Simulation summary

GaP, O_{P}, defect charge 0, point group C3v; r2SCAN; ⟨d(O–Ga)⟩ (defect O, 3 neighbors, 64-site cell, 1 k-point) 2.012 Å; net integrated spin magnetization 1 μB